Calculations on orthorhombic Li1 O1 Rb1 in Cmce with r²SCAN yield a crystallographic density D_x of 3.68 g/cm³ and an E_coh per atom of 3.24 eV atom⁻¹.
Calculations on tetragonal Ca1 Ge1 Mg1 in P4/nmm with r²SCAN with independent particles and G0W0's gap, at long wavelengths yield a long-wavelength birefringence in the independent-particle approximation of 0.071 and a long-wavelength refractive index (IPA) of 3.75.
Calculations on monoclinic B2 F7 K1 in C2 with r²SCAN (remark: without LO-TO splitting) yield a highest optical phonon frequency at Γ of 1225 1/cm.
Calculations on HgAs2 in P-3m1 with r²SCAN+D4 yield a DOS effective mass of electrons m_de of 1.07 m_e, a smallest vertical gap to the next band up among states near the conduction band edge of 1.05 eV, a lightest principal electron mass of 0.19 m_e, a largest principal value of the conduction-band effective mass tensor of 0.25 m_e, a CB to CB+1 separation ΔE at the CBM k-point of 1.26 eV and a valence-band DOS effective mass of 1.16 m_e.